First-principles data

| Crystal | Symmetry | Theory | ΔEf [eV per atom] |
|---|---|---|---|
| barium lanthanum titanium oxide BaLa2TiO6 | R3 | MACE-MPA-0+D3(BJ) (machine-learned potential) | -3.35 |